Computed values

According to r²SCAN on HSE06 geometries, the (Cl_{O} + Ga_{Zr}) complex in monoclinic zirconium(IV) oxide (charge -1, spin 1/2, on the O site with 3 Zr at a mean 2.09 Å, about C1 symmetry, nucleus: Zr with 7 O at 2.07 to 2.27 Å, 3.18 Å from the atom with the most spin) (remark: hardly checked against measurements for such a metal; this charge is never the stable one; much of the isotropic part may be the PAW potential's error; the isotropic part is numerically unsure by about 3 MHz; the orbital term is left out, and may be large; the isotropic part lacks core polarization; in a test radical the isotropic part was over 25% off the all-electron value) has an isotropic ⁹¹Zr hyperfine coupling a of 27.7 MHz.